DFT results

HSE06-D3(BJ)//r2SCAN+rVV10 gives the etch step (*Si)2(*SiH)Si(NH2) + HF(g) + H2O(g) → (*Si)(*SiH)SiF(NH2) + *SiH + H2O(g) (HF breaking the Si-Si back bond, with H2O as the proton's relay) on silicon (100)-(2×1) surface whose dimers each carry one NH2 and one H, with NH2 always on the same side of the row (simulation box with 1.18 nm² in-plane area) (remark: its k-points omit Γ, so the gap may be too wide) a lowest unoccupied eigenvalue of the reacted slab, referenced to the vacuum level, with no gas-phase products present of -2.81 eV.